Relaxed structures from a DFT study of randomly placed interstitial C atoms in CoAl (Pm-3m); 2.8 per 100 lattice sites, begun with parallel moments

They can include metastable forms, forms that only their symmetry keeps from distorting, and reference structures, such as a clean host or a free molecule. Many lattices were held, and may come from another functional. Learned potentials proposed many of the starting structures, and made any amorphous part.

A periodic cell (106 Al, 6 C and 106 Co atoms, net moment 6.9 μB), relaxed in PBEsol with the lattice free:
218
Lattice="-0.003 -5.7034 11.3826 -8.5323 8.5627 5.6975 -11.3928 -8.5762 -2.8532" pbc="T T T"
Al -12.823 -7.145 -1.431
Al -10.025 -7.083 -1.429
Co -11.414 -8.543 0.04
Co -14.262 -5.733 -0.01
Co -11.404 -5.701 -0.026
Co -8.54 -5.704 0.018
Co -8.528 -2.869 -0.027
Co -5.665 -2.868 0.004
Al -12.825 -7.144 1.422
Al -12.867 -4.36 1.412
Al -15.677 -4.285 1.43
Al -9.915 -4.336 1.432
Al -7.11 -4.269 1.426
Al -4.251 -4.273 1.417
Al -12.862 -1.378 1.402
Al -9.901 -1.376 1.402
Al -7.106 -1.448 1.414
Al -4.263 -1.43 1.418
Al -4.274 1.417 1.423
Al -10.026 -7.09 1.485
C -11.394 -2.864 1.467
Al -1.458 -1.355 1.453
Co -17.063 0.022 2.569
Co -14.269 -5.751 2.831
Co -5.673 -2.859 2.841
Co -17.136 -2.841 2.822
Co -2.848 -2.838 2.849
Co -14.231 0.029 2.805
Co -11.364 0.004 2.841
Co -8.512 -0.007 2.83
Co -5.683 -0.022 2.83
Co -8.535 2.815 2.838
Co -5.691 2.837 2.838
Co -11.422 -8.586 2.864
Co -8.546 -8.559 2.89
Co -11.397 -5.745 2.884
Co -8.522 -5.714 2.865
Co -5.673 -5.687 2.863
Co -14.195 -2.862 2.861
Co -8.529 -2.852 2.866
Co -2.866 0.016 2.855
Co -11.374 -2.847 3.164
Al -12.878 -7.222 4.234
Al -12.897 -4.404 4.226
Al -15.704 -4.349 4.211
Al -15.596 -1.412 4.19
Al -9.98 1.386 4.232
Al -7.078 1.363 4.233
Al -10.022 4.281 4.196
Al -7.068 4.271 4.203
Al -12.84 -10.018 4.259
Al -9.978 -10.004 4.271
Al -9.94 -7.189 4.27
Al -7.099 -7.134 4.286
Al -9.851 -4.343 4.29
Al -7.092 -4.281 4.279
Al -4.255 -4.274 4.267
Al -18.576 -1.4 4.298
Al -7.093 -1.437 4.263
Al -4.267 -1.431 4.258
Al -1.44 -1.42 4.277
Al -12.807 -1.275 4.273
Al -9.885 -1.346 4.296
C -17.069 0.02 4.283
Al -12.797 1.444 4.274
Al -4.283 1.414 4.264
Al -15.592 1.495 4.279
Al -12.785 4.279 4.28
Co -11.411 -11.423 5.67
Co -14.285 -8.624 5.676
Co -11.418 -8.622 5.68
Co -8.513 -8.59 5.691
Co -11.456 -5.989 5.674
Co -14.274 -5.772 5.69
Co -8.485 -5.746 5.717
Co -5.654 -5.709 5.685
C -11.409 -4.268 5.694
Co -17.361 -2.933 5.72
Co -5.661 -2.852 5.679
Co -2.847 -2.855 5.686
Co -0.03 -2.859 5.716
C -15.66 -2.829 5.687
Co -13.957 -2.801 5.703
Co -8.498 -2.826 5.7
Co -8.497 -0.017 5.716
Co -5.678 -0.027 5.691
Co -2.872 -0.015 5.682
Co -14.232 0.053 5.741
Co -11.358 0.062 5.728
Co -8.531 2.583 5.681
Co -11.364 2.842 5.695
Co -5.71 2.804 5.682
Co -14.214 2.88 5.708
C -8.568 4.292 5.657
Co -11.361 5.743 5.691
Co -8.569 5.995 5.652
Co -11.349 -2.565 5.752
Co -17.102 0.091 5.99
Al -12.837 -10.027 7.094
Al -9.965 -10.01 7.102
Al -12.916 -7.25 7.102
Al -9.947 -7.258 7.079
Al -15.701 -7.17 7.103
Al -7.04 -7.181 7.088
Al -4.254 -7.138 7.107
Al -15.694 -4.34 7.144
Al -7.045 -4.253 7.078
Al -4.258 -4.28 7.105
Al -1.438 -4.277 7.109
Al -9.879 -4.195 7.113
Al -7.095 -1.436 7.124
Al -4.274 -1.444 7.108
Al -4.293 1.404 7.122
Al -12.793 1.458 7.135
Al -7.129 4.22 7.13
Al -12.882 -4.314 7.183
Al -18.573 -1.429 7.181
Al -15.644 -1.383 7.212
Al -9.903 -1.369 7.185
Al -12.782 -1.318 7.196
Al -9.973 1.398 7.164
Al -7.084 1.367 7.153
Al -15.609 1.483 7.18
Al -10.013 4.289 7.173
Co -11.409 -14.228 8.492
Co -11.403 -11.434 8.504
Co -8.531 -11.449 8.486
Co -14.294 -8.616 8.519
Co -11.427 -8.607 8.506
Co -8.487 -8.582 8.52
Co -5.663 -8.584 8.535
Co -11.67 -5.785 8.547
Co -17.107 -5.73 8.53
Co -14.299 -5.738 8.529
C -9.964 -5.713 8.491
Co -8.252 -5.714 8.526
Co -5.645 -5.713 8.529
Co -2.858 -5.691 8.519
Co -17.116 -2.867 8.537
Co -5.676 -2.856 8.539
Co -2.861 -2.863 8.532
Co -14.223 -2.839 8.543
Co -8.556 2.821 8.547
Co -5.73 2.826 8.549
Co -11.392 -2.826 8.554
Co -8.49 -2.845 8.556
Co -14.213 0.03 8.58
Co -11.368 0.037 8.587
Co -8.519 0.005 8.577
Co -5.695 -0.032 8.551
Co -11.38 2.86 8.556
Co -8.582 5.73 8.553
Al -12.862 -10.05 9.898
Al -9.923 -10.03 9.894
Al -15.691 -7.159 9.939
Al -12.916 -7.179 9.944
Al -9.922 -7.177 9.95
Al -18.517 -4.289 9.946
Al -15.671 -4.273 9.934
Al -1.439 -4.268 9.945
Al -7.11 -10.002 9.955
Al -7.052 -7.176 9.981
Al -4.262 -7.133 9.956
Al -12.843 -4.259 9.982
Al -7.056 -4.257 9.986
Al -4.271 -4.287 9.955
Al -9.962 -4.237 9.996
Al -15.651 -1.434 9.965
Al -12.79 -1.42 9.973
Al -9.951 -1.428 9.971
Al -7.11 -1.432 9.975
Al -4.286 -1.45 9.96
Al -12.788 1.44 9.98
Al -9.955 1.431 9.983
Al -7.124 1.418 9.976
Al -7.194 4.235 10.005
Al -9.964 4.283 9.969
Co -11.411 -8.603 11.136
Co -14.256 -8.605 11.346
Co -17.079 -5.705 11.323
Co -11.409 -5.725 11.341
Co -14.256 -5.71 11.354
Co -8.501 -5.707 11.354
Co -5.681 -5.716 11.388
Co -2.867 -5.687 11.38
Co -17.077 -2.85 11.363
Co -8.529 -2.856 11.383
Co -5.688 -2.856 11.395
Co -2.87 -2.872 11.372
Co -14.221 -2.839 11.374
Co -11.382 -2.843 11.389
Co -14.199 -0.014 11.379
Co -11.371 0.002 11.391
Co -8.54 -0.005 11.389
Co -5.708 -0.017 11.383
Co -8.557 2.844 11.405
Co -11.372 2.86 11.388
Al -15.639 -7.189 12.749
Al -18.536 -4.253 12.738
Al -15.62 -4.246 12.736
Al -12.79 -4.282 12.788
Al -9.962 -4.296 12.783
Al -7.11 -4.29 12.798
Al -15.635 -1.438 12.803
Al -12.791 -1.427 12.806
Al -9.954 -1.433 12.805
Al -7.131 -1.434 12.807
Al -4.289 -1.441 12.806
Al -9.968 1.429 12.804
Al -7.125 1.428 12.792
Co -11.384 -2.858 14.215
Co -14.21 -2.85 14.218
Co -11.385 0.013 14.22
Co -8.555 0.025 14.215
Co -5.706 -0.006 14.199
Co -8.555 2.878 14.201
Al -10.004 1.5 15.606
Al -7.117 1.466 15.561
